When Ni2MnSe6 (C2/m) is calculated with r²SCAN+rVV10, the ħω_p is 2.45 eV, the Fermi-surface rms average of v_F is 4.03 ×10⁵ m/s, the resistivity–mean free path product (ρλ) is 35.1 ×10⁻¹⁶ Ω m², the min. plasma freq. is 2.36 eV, the maximum plasma frequency is 2.55 eV and the resistivity–mean free path product along the best axis is 34.2 ×10⁻¹⁶ Ω m². We ran DFT (r2SCAN) on zinc-blende CrN and found that its wavelength of the reflectance dip is 570 nm and its reflectivity at the dip is 49 %. We ran r²SCAN+rVV10 on ZrTe2 (C2/m) and found that its ρ × λ (worst axis) is 466 ×10⁻¹⁶ Ω m². We ran DFT (r2SCAN) on hexagonal Sc3As2Te (#194) and found that its ħω_p is 2.89 eV, its Fermi-surface rms average of v_F is 4.89 ×10⁵ m/s, its resistivity–mean free path product (ρλ) is 28.9 ×10⁻¹⁶ Ω m², its min. plasma freq. is 0.60 eV, its maximum plasma frequency is 3.52 eV and its resistivity–mean free path product along the best axis is 19.6 ×10⁻¹⁶ Ω m². When trigonal La3Sb2Te (#164) is calculated with r²SCAN+rVV10, the ρ × λ (worst axis) is 33.3 ×10⁻¹⁶ Ω m². When AuRhSnS3 (Cmcm) is calculated with DFT (r2SCAN), the ħω_p is 1.54 eV, the Fermi-surface rms average of v_F is 2.57 ×10⁵ m/s, the resistivity–mean free path product (ρλ) is 58.7 ×10⁻¹⁶ Ω m², the min. plasma freq. is 1.38 eV, the maximum plasma frequency is 1.73 eV and the resistivity–mean free path product along the best axis is 50.0 ×10⁻¹⁶ Ω m². We ran DFT (r2SCAN) on monoclinic Zr2Cr4Zn3N3 (#15) and found that its closest Cr–N contact distance is 2.03 Å, its closest Zr–N contact distance is 2.23 Å and its smallest zinc–zinc separation d_min is 2.57 Å. We ran DFT (r2SCAN) on monoclinic Li2PbRh2O6 (#12) and found that its lead 6s occupation number per atom is 1.2, its centroid of the occupied Pb 6s PDOS (E_VBM = 0) is -6.94 eV, its lead 6p occupation number per atom is 0.8, its centroid of the occupied Pb 6p PDOS (E_VBM = 0) is -5.07 eV, its rhodium 4d occupation number per atom is 7.3 and its centroid of the occupied Rh 4d PDOS (E_VBM = 0) is -2.37 eV. We ran r²SCAN+rVV10 on Nd2GeCl2 (P-3m1) (remark: 4f levels left out) and found that its energy above hull (E_hull) is 0.0 meV per atom and its crystal density is 5.07 g/cc. When tetragonal CaIrCuSi2 (#119) is calculated with DFT (r2SCAN), the elastic constant C11 is 210 GPa, the elastic constant C12 is 70.8 GPa, the elastic constant C13 is 90.1 GPa, the elastic constant C33 is 203 GPa, the elastic constant C44 is 74.2 GPa and the elastic constant C66 is 34.0 GPa. We ran DFT (r2SCAN) on tetragonal LaRh2Al2 (#139) and found that its electronic DOS at the Fermi energy is 0.52 per eV per atom. When C7H7Ag2BrO8S (P-1) is calculated with r²SCAN+rVV10, the oxygen 2p occupation number per atom is 4.8, the centroid of the occupied O 2p PDOS (E_VBM = 0) is -4.37 eV, the sulfur 3p occupation number per atom is 1.5, the centroid of the occupied S 3p PDOS (E_VBM = 0) is -7.37 eV, the bromine 4p occupation number per atom is 5.0 and the centroid of the occupied Br 4p PDOS (E_VBM = 0) is -2.44 eV. We ran r²SCAN + spin-orbit coupling on orthorhombic KAg2F3 (#36) and found that its energy separation of the spin-split valence bands is 0.00 meV and its conduction-band spin splitting is 0.00 meV. We ran r²SCAN+U on triclinic SrMgNi(PO4)2 (#2) and found that its mean Bader charge on strontium atoms is 1.71 e, its mean Bader charge on magnesium atoms is 1.78 e, its mean Bader charge on nickel atoms is 1.39 e, its mean Bader charge on phosphorus atoms is 3.87 e and its mean Bader charge on oxygen atoms is -1.58 e. We ran DFT (r2SCAN) on hexagonal SrAu6In4 (#174) and found that its reflectance at 450 nm is 61 %, its reflectance at 550 nm is 66 %, its reflectance at 633 nm is 74 % and its reflectance at 650 nm is 75 %. When LaMn2GeN (Cmcm) is calculated with hybrid DFT (HSE06), the calculated bandgap is 0.0 eV. We ran DFT (r2SCAN) on Ag14InAl (Amm2) and found that its mean Bader charge on silver atoms is -0.08 e, its mean Bader charge on indium atoms is 0.28 e and its mean Bader charge on aluminum atoms is 0.84 e. When monoclinic SrMg9Zn3 (#12) is calculated with DFT (r2SCAN), the elastic constant C11 is 81.0 GPa, the elastic constant C12 is 22.4 GPa, the elastic constant C13 is 21.9 GPa, the elastic constant C22 is 77.3 GPa, the elastic constant C23 is 25.5 GPa and the elastic constant C33 is 84.6 GPa. We ran DFT (r2SCAN) on Y2SnGe2 (P4/mbm) (remark: elastically unstable) and found that its crystal density is 6.31 g/cc. When rhombohedral YTi6Sn4 (#166) is calculated with DFT (r2SCAN), the magnetization M is 0.6 μ_B/atom. When tetragonal La3MgAg4 (#123) is calculated with DFT (r2SCAN), the ħω_p is 3.33 eV, the Fermi-surface rms average of v_F is 3.39 ×10⁵ m/s, the resistivity–mean free path product (ρλ) is 16.6 ×10⁻¹⁶ Ω m², the min. plasma freq. is 3.20 eV, the maximum plasma frequency is 3.40 eV and the resistivity–mean free path product along the best axis is 16.3 ×10⁻¹⁶ Ω m². When monoclinic Sr2MgIr2 (#15) is calculated with DFT (r2SCAN), the electronic DOS at the Fermi energy is 0.54 per eV per atom. When monoclinic Pd3CuS (#4) is calculated with DFT (r2SCAN), the volume per atom is 15 Å^3/atom. We ran hybrid DFT (HSE06) on hexagonal LiLaGe (#189) and found that its calculated bandgap is 0.0 eV. When CaPd2Pt3 (P6/mmm) is calculated with DFT (r2SCAN), the Ca 3d PDOS at E_F (states/eV/Ca atom) is 0.081, the Pd 4d PDOS at E_F (states/eV/Pd atom) is 0.51 and the Pt 5d PDOS at E_F (states/eV/Pt atom) is 0.65. When TaNbVRh (P4mm) is calculated with DFT (r2SCAN), the electronic DOS at the Fermi energy is 0.70 per eV per atom. We ran DFT (r2SCAN) on La3MgIn (C2/m) and found that its smallest indium–indium separation d_min is 2.94 Å, its closest Mg–In contact distance is 3.12 Å, its closest La–In contact distance is 3.34 Å and its smallest lanthanum–lanthanum separation d_min is 3.38 Å. We ran r²SCAN+rVV10 on monoclinic C8H8O14P2Sn4 (#14) and found that its closest H–C contact distance is 1.09 Å, its closest C–O contact distance is 1.25 Å, its closest P–O contact distance is 1.53 Å and its closest Sn–O contact distance is 2.09 Å. We ran DFT (r2SCAN) on orthorhombic Hf3NiC (#63) and found that its ε_2 at 0.5 eV excluding the intraband (Drude) term is 55, its ε_2 at 0.75 eV excluding the intraband (Drude) term is 41, its ε_2 at 1 eV excluding the intraband (Drude) term is 32, its ε_2 at 1.25 eV excluding the intraband (Drude) term is 30, its ε_2 at 1.5 eV excluding the intraband (Drude) term is 29 and its ε_2 at 2 eV excluding the intraband (Drude) term is 18. We ran DFT (r2SCAN) on trigonal ordered K0.5Li0.5CuSe (#164) and found that its average Bader volume per K atom is 20.8 Å³, its average Bader volume per Li atom is 3.7 Å³, its average Bader volume per Cu atom is 16.7 Å³ and its average Bader volume per Se atom is 30.5 Å³. We ran r²SCAN+rVV10 on orthorhombic FrH2I (#59) and found that its energy separation between the two highest valence bands is 0.00 eV. We ran DFT (r2SCAN) on tetragonal Ti2Pt2GaBi (#122) and found that its shear modulus is 52.7 GPa, its elastic modulus (E) is 140 GPa, its transverse contraction ratio is 0.33, its crystal density is 10.9 g/cc, its bulk modulus (K) is 139 GPa and its universal elastic anisotropy (A_U) is 0.24.